Relaxed structures from a DFT study of the ligand transfer F* + CH3COOH → CH3COO* + HF, which hands CH3COO to a top Si atom (originally bonded to 3 O and 1 F) on α-cristobalite SiO2(101) with 4.9 F per nm²

They can include metastable forms and reference structures, such as a clean host or a free molecule. Learned potentials proposed many of the starting structures, and made any amorphous part.

A slab (C2F8H12O58Si32), relaxed in r2SCAN+rVV10 with the first 40 atoms held:
112
Lattice="12.8567 0 0 -2.0524 12.6918 0 0 0 25" pbc="T T F"
H 7.08 2.814 6
H 3.353 5.987 6
H -0.375 9.16 6
H 8.755 12.333 6
H 1.73 0.184 6.474
H 10.859 3.357 6.474
H 7.132 6.53 6.474
H 3.405 9.703 6.474
O 5.86 1.102 7.332
O 2.133 4.275 7.332
O 11.262 7.448 7.332
O 7.535 10.621 7.332
Si 6.589 2.542 7.355
Si 2.862 5.715 7.355
Si -0.866 8.888 7.355
Si 8.264 12.061 7.355
Si 2.254 0.295 7.843
O 9.267 0.518 7.774
Si 11.383 3.467 7.843
O 5.539 3.691 7.774
Si 7.656 6.64 7.843
O 1.812 6.864 7.774
Si 3.929 9.813 7.843
O 10.941 10.037 7.774
O 0 2.816 7.898
O 9.129 5.989 7.898
O 5.402 9.162 7.898
O 1.675 12.335 7.898
Si 5.232 0.017 8.345
O 2.383 1.84 8.29
Si 1.505 3.19 8.345
O 11.512 5.013 8.29
Si 10.634 6.363 8.345
O 7.785 8.186 8.29
Si 6.907 9.536 8.345
O 4.058 11.358 8.29
O 7.806 2.577 8.414
O 4.078 5.75 8.414
O 0.351 8.923 8.414
O 9.481 12.096 8.414
Si 9.104 1.719 8.845
Si 5.376 4.893 8.845
Si 1.648 8.064 8.845
Si 10.779 11.237 8.845
O 10.408 2.674 8.866
O 6.682 5.846 8.865
O 2.953 9.019 8.866
O -0.775 12.193 8.866
O 5.244 0.653 9.835
O 1.532 3.825 9.828
O 10.679 6.998 9.831
O 6.937 10.149 9.84
O 8.913 1.117 10.329
O 5.176 4.3 10.328
O 1.439 7.473 10.331
O 10.584 10.637 10.33
Si 4.736 0.321 11.332
O 0.309 2.063 11.316
Si 1.032 3.508 11.326
O 9.494 5.225 11.321
Si 10.176 6.687 11.331
O 5.756 8.36 11.343
Si 6.431 9.824 11.339
O 1.989 11.554 11.291
O 11.028 0.587 11.845
Si 9.548 1.232 11.812
O 3.65 1.402 11.835
O 7.334 3.787 11.779
Si 5.838 4.392 11.801
O -0.026 4.632 11.793
O 3.581 6.956 11.779
Si 2.105 7.59 11.8
O 9.105 7.803 11.783
O -0.157 10.107 11.841
Si -1.632 10.761 11.81
O 5.359 10.944 11.786
Si 12.529 0.954 12.294
O 9.689 2.775 12.268
O 2.284 3.552 12.336
Si 8.82 4.127 12.284
O 5.934 5.922 12.303
Si 5.063 7.271 12.318
O 2.233 9.131 12.269
Si 1.346 10.468 12.288
O -1.493 12.307 12.253
O 5.981 0.359 12.357
O 11.411 6.747 12.368
O 7.671 9.904 12.37
O 8.587 0.42 12.815
Si 3.559 2.695 12.807
O 4.952 3.478 12.777
Si -0.164 5.879 12.806
O 1.154 6.794 12.828
Si 8.954 9.04 12.81
O 10.271 9.962 12.831
Si 5.215 12.192 12.799
F 8.794 4.699 13.749
F 1.352 11.061 13.747
F 12.542 1.528 13.76
F 5.042 7.893 13.763
F 3.295 2.205 14.286
F -0.379 5.351 14.269
F 8.733 8.493 14.262
F 4.992 11.661 14.257
O 3.482 5.295 14.364
C 2.823 5.45 15.371
H 2.989 7.566 15.464
H 2.595 3.602 15.618
H 1.38 6.912 15.869
C 2.457 6.767 15.971
O 2.326 4.419 16.069
H 2.683 6.772 17.037

A slab (C2F8H12O58Si32), relaxed in r2SCAN+rVV10 with the first 40 atoms held:
112
Lattice="12.8567 0 0 -2.0524 12.6918 0 0 0 25" pbc="T T F"
H 7.08 2.814 6
H 3.353 5.987 6
H -0.375 9.16 6
H 8.755 12.333 6
H 1.73 0.184 6.474
H 10.859 3.357 6.474
H 7.132 6.53 6.474
H 3.405 9.703 6.474
O 5.86 1.102 7.332
O 2.133 4.275 7.332
O 11.262 7.448 7.332
O 7.535 10.621 7.332
Si 6.589 2.542 7.355
Si 2.862 5.715 7.355
Si -0.866 8.888 7.355
Si 8.264 12.061 7.355
Si 2.254 0.295 7.843
O 9.267 0.518 7.774
Si 11.383 3.467 7.843
O 5.539 3.691 7.774
Si 7.656 6.64 7.843
O 1.812 6.864 7.774
Si 3.929 9.813 7.843
O 10.941 10.037 7.774
O 0 2.816 7.898
O 9.129 5.989 7.898
O 5.402 9.162 7.898
O 1.675 12.335 7.898
Si 5.232 0.017 8.345
O 2.383 1.84 8.29
Si 1.505 3.19 8.345
O 11.512 5.013 8.29
Si 10.634 6.363 8.345
O 7.785 8.186 8.29
Si 6.907 9.536 8.345
O 4.058 11.358 8.29
O 7.806 2.577 8.414
O 4.078 5.75 8.414
O 0.351 8.923 8.414
O 9.481 12.096 8.414
Si 9.104 1.719 8.845
Si 5.376 4.893 8.844
Si 1.648 8.065 8.844
Si 10.779 11.237 8.845
O 10.408 2.674 8.866
O 6.682 5.846 8.865
O 2.953 9.019 8.865
O -0.775 12.193 8.866
O 5.246 0.655 9.835
O 1.533 3.825 9.828
O 10.682 6.995 9.833
O 6.937 10.147 9.841
O 8.912 1.117 10.329
O 5.176 4.298 10.327
O 1.434 7.474 10.328
O 10.582 10.636 10.33
Si 4.735 0.318 11.33
O 0.298 2.062 11.306
Si 1.027 3.504 11.324
O 9.487 5.223 11.313
Si 10.176 6.682 11.332
O 5.759 8.358 11.349
Si 6.433 9.822 11.34
O 1.989 11.55 11.28
Si 9.544 1.232 11.813
O 3.648 1.395 11.838
O 7.33 3.783 11.784
Si 5.834 4.389 11.802
O -0.025 4.633 11.793
O 3.579 6.958 11.769
Si 2.102 7.59 11.797
O 9.106 7.801 11.782
O -0.158 10.108 11.84
Si -1.633 10.761 11.809
O 5.36 10.942 11.786
O 11.022 0.585 11.852
Si 12.526 0.955 12.291
O 9.686 2.775 12.269
O 2.276 3.537 12.337
Si 8.817 4.127 12.282
O 5.929 5.919 12.305
Si 5.058 7.268 12.317
O 2.232 9.131 12.268
Si 1.347 10.469 12.282
O -1.496 12.308 12.252
O 5.977 0.352 12.359
O 11.404 6.735 12.377
O 7.674 9.904 12.369
O 8.581 0.422 12.817
Si 3.555 2.689 12.809
O 4.946 3.476 12.776
Si -0.162 5.876 12.812
O 1.15 6.8 12.826
Si 8.956 9.038 12.809
O 10.273 9.959 12.831
Si 5.213 12.188 12.8
F 8.795 4.705 13.745
F 1.357 11.068 13.739
F 12.545 1.533 13.755
F 5.031 7.884 13.765
F 3.302 2.205 14.292
F -0.365 5.342 14.274
O 3.458 5.308 14.32
F 8.733 8.49 14.26
F 4.991 11.654 14.257
H 2.608 7.569 15.291
C 2.971 5.482 15.417
H 2.784 3.64 15.724
C 2.759 6.814 16.058
O 2.586 4.464 16.2
H 3.664 7.076 16.612
H 1.925 6.79 16.756

A slab (C2F8H12O58Si32), relaxed in r2SCAN+rVV10 with the first 40 atoms held:
112
Lattice="12.8567 0 0 -2.0524 12.6918 0 0 0 25" pbc="T T F"
H 7.08 2.814 6
H 3.353 5.987 6
H -0.375 9.16 6
H 8.755 12.333 6
H 1.73 0.184 6.474
H 10.859 3.357 6.474
H 7.132 6.53 6.474
H 3.405 9.703 6.474
O 5.86 1.102 7.332
O 2.133 4.275 7.332
O 11.262 7.448 7.332
O 7.535 10.621 7.332
Si 6.589 2.542 7.355
Si 2.862 5.715 7.355
Si -0.866 8.888 7.355
Si 8.264 12.061 7.355
Si 2.254 0.295 7.843
O 9.267 0.518 7.774
Si 11.383 3.467 7.843
O 5.539 3.691 7.774
Si 7.656 6.64 7.843
O 1.812 6.864 7.774
Si 3.929 9.813 7.843
O 10.941 10.037 7.774
O 0 2.816 7.898
O 9.129 5.989 7.898
O 5.402 9.162 7.898
O 1.675 12.335 7.898
Si 5.232 0.017 8.345
O 2.383 1.84 8.29
Si 1.505 3.19 8.345
O 11.512 5.013 8.29
Si 10.634 6.363 8.345
O 7.785 8.186 8.29
Si 6.907 9.536 8.345
O 4.058 11.358 8.29
O 7.806 2.577 8.414
O 4.078 5.75 8.414
O 0.351 8.923 8.414
O 9.481 12.096 8.414
Si 9.104 1.719 8.845
Si 5.376 4.892 8.844
Si 1.648 8.064 8.844
Si 10.779 11.237 8.846
O 10.407 2.675 8.866
O 6.681 5.846 8.866
O 2.953 9.018 8.866
O -0.775 12.193 8.865
O 5.255 0.652 9.832
O 1.542 3.822 9.83
O 10.672 6.995 9.832
O 6.941 10.161 9.834
O 8.91 1.124 10.331
O 5.171 4.299 10.328
O 1.436 7.472 10.332
O 10.582 10.641 10.332
Si 4.723 0.354 11.327
O 0.28 2.096 11.326
Si 1.018 3.531 11.327
O 9.448 5.265 11.348
Si 10.157 6.715 11.333
O 5.716 8.413 11.336
Si 6.416 9.868 11.332
O 1.954 11.598 11.308
Si 9.535 1.258 11.817
O 3.659 1.477 11.778
O 7.303 3.791 11.814
Si 5.817 4.418 11.805
O -0.034 4.679 11.751
O 3.567 6.972 11.814
Si 2.092 7.614 11.802
O 9.1 7.852 11.764
Si -1.646 10.786 11.816
O 5.353 11.003 11.758
O 11.011 0.608 11.864
O -0.175 10.125 11.863
O 2.218 9.158 12.249
O -1.501 12.337 12.238
Si 12.514 0.979 12.304
O 9.679 2.807 12.254
Si 8.794 4.147 12.301
O 5.94 5.961 12.268
Si 5.061 7.306 12.307
Si 1.329 10.496 12.301
O 5.956 0.394 12.367
O 2.249 3.582 12.365
O 11.396 6.776 12.368
O 7.644 9.931 12.375
O 8.562 0.468 12.826
Si 3.535 2.718 12.812
O 4.891 3.577 12.81
Si -0.181 5.899 12.794
O 1.152 6.806 12.841
Si 8.936 9.074 12.808
O 10.245 10.006 12.84
Si 5.197 12.23 12.798
F 12.531 1.541 13.771
F 8.766 4.7 13.773
F 5.065 7.881 13.771
F 1.349 11.072 13.762
F -0.388 5.337 14.242
F 8.713 8.501 14.248
F 4.979 11.669 14.243
F 3.313 2.172 14.263
O 3.357 5.458 14.528
H 2.502 5.916 14.499
H 5.933 5.468 15.171
C 3.904 5.751 15.746
H 5.137 4.014 15.761
C 5.233 5.089 15.919
O 3.343 6.457 16.537
H 5.615 5.295 16.914

A slab (C2F7H11O58Si32), relaxed in r2SCAN+rVV10 with the first 40 atoms held:
110
Lattice="12.8567 0 0 -2.0524 12.6918 0 0 0 25" pbc="T T F"
H 7.08 2.814 6
H 3.353 5.987 6
H -0.375 9.16 6
H 8.755 12.333 6
H 1.73 0.184 6.474
H 10.859 3.357 6.474
H 7.132 6.53 6.474
H 3.405 9.703 6.474
O 5.86 1.102 7.332
O 2.133 4.275 7.332
O 11.262 7.448 7.332
O 7.535 10.621 7.332
Si 6.589 2.542 7.355
Si 2.862 5.715 7.355
Si -0.866 8.888 7.355
Si 8.264 12.061 7.355
Si 2.254 0.295 7.843
O 9.267 0.518 7.774
Si 11.383 3.467 7.843
O 5.539 3.691 7.774
Si 7.656 6.64 7.843
O 1.812 6.864 7.774
Si 3.929 9.813 7.843
O 10.941 10.037 7.774
O 0 2.816 7.898
O 9.129 5.989 7.898
O 5.402 9.162 7.898
O 1.675 12.335 7.898
Si 5.232 0.017 8.345
O 2.383 1.84 8.29
Si 1.505 3.19 8.345
O 11.512 5.013 8.29
Si 10.634 6.363 8.345
O 7.785 8.186 8.29
Si 6.907 9.536 8.345
O 4.058 11.358 8.29
O 7.806 2.577 8.414
O 4.078 5.75 8.414
O 0.351 8.923 8.414
O 9.481 12.096 8.414
Si 9.103 1.718 8.847
Si 5.376 4.89 8.849
Si 1.65 8.065 8.845
Si 10.779 11.238 8.844
O 10.408 2.673 8.866
O 6.68 5.846 8.865
O 2.953 9.02 8.866
O -0.774 12.193 8.866
O 5.239 0.666 9.823
O 1.533 3.829 9.826
O 10.669 6.987 9.836
O 6.951 10.165 9.832
O 8.905 1.124 10.333
O 5.177 4.297 10.337
O 1.453 7.48 10.336
O 10.58 10.646 10.332
Si 4.739 0.376 11.328
O 0.288 2.099 11.331
Si 1.008 3.545 11.323
O 9.395 5.26 11.323
Si 10.127 6.699 11.327
O 5.68 8.434 11.308
Si 6.411 9.875 11.324
O 1.95 11.626 11.329
O -0.05 4.686 11.747
O 9.08 7.849 11.749
O 5.361 11.015 11.75
Si 9.532 1.262 11.818
O 3.695 1.51 11.8
Si 5.794 4.442 11.828
Si 2.073 7.624 11.823
Si -1.653 10.788 11.816
O 11.014 0.621 11.855
O 7.267 3.783 11.879
O 3.546 6.97 11.878
O -0.177 10.137 11.868
O 5.944 5.995 12.245
O 5.999 0.41 12.319
Si 12.514 0.986 12.305
O 9.663 2.813 12.251
Si 8.772 4.149 12.31
Si 5.056 7.332 12.302
O 2.212 9.175 12.258
Si 1.325 10.514 12.306
O -1.508 12.337 12.252
O 2.24 3.608 12.354
O 11.346 6.747 12.384
O 7.63 9.916 12.38
O 8.585 0.458 12.839
Si 3.514 2.741 12.833
Si -0.207 5.899 12.8
O 1.096 6.841 12.834
Si 8.928 9.064 12.8
O 10.236 10 12.832
Si 5.209 12.237 12.797
O 4.817 3.683 12.856
F 12.526 1.541 13.777
F 8.803 4.723 13.774
F 5.086 7.909 13.765
F 1.329 11.09 13.774
F -0.413 5.324 14.243
F 8.721 8.493 14.244
F 4.972 11.653 14.23
O 3.093 2.211 14.328
O 5.086 1.341 14.885
C 3.928 1.506 15.154
H 2.431 0.304 16.036
C 3.209 1 16.356
H 2.709 1.825 16.864
H 3.905 0.501 17.022
